Compound	Symmetry	Theory	Remark	Formation enthalpy [eV atom⁻¹]
C₁₀H₁₅N₃S₈	P1	revTPSS	doubtful: it includes the strain energy of another functional's geometry	0.04
CuCd2InSe4	I-42m	PET-OMAD-S+D3(BJ) (machine-learned potential)	-	-0.40